1. intermetallic Mg4Pt2Ga3, (100) thin film, ~14 Å thick, indexed on the ordered crystal's axes, outermost Mg replaced by In: rVV10 electron work function 4.4 eV
2. intermetallic PdIn [No. 12], neutral point defect Pd(In) (next to 5 In and 6 Pd), 30-atom simulation cell: LDA DOS within ~0.4 eV of EF 0.401 states/eV per atom
3. NiCuC4N4, neutral C vacancy in a sheet, 20-atom cell: r2SCAN (remark: doubtful) CBM depth below vacuum 6.2 eV
4. intermetallic La3YNi8 [No. 8], neutral point defect Vac(La) (next to 1 La, 12 Ni and 3 Y), relative to the pure elements, supercell of 36 atoms: r2SCAN E_f -0.1 eV